Simulation summary

| Crystal | Symmetry | Case | Functional | Remark | Result |
|---|---|---|---|---|---|
| Ti3CrC4 | #166 | - | r²SCAN+rVV10 | - | density of states within about 0.4 eV of the Fermi level 0.315 states/eV per atom; spin polarisation near the Fermi level 50.54 %; largest spin moment on one atom 1.835 μB |
| PtAg2Cu3 | #47 | (1 1 0) surface, 4.4 Å thin film | hybrid DFT (HSE06) | doubtful | density of states within about 0.2 eV of the Fermi level 0.243 states/eV per atom |
| HfSnGe2O8 | #12 | - | HSE12s | - | calculated widest gap near the Fermi level 4.188 eV; calculated gap between filled and empty levels 4.188 eV |
| CrPd3 | #69 | - | PBEsol+DMFT | - | largest lasting moment of a d shell in the paramagnet 4.246 μB; largest instantaneous moment of a d shell 4.348 μB |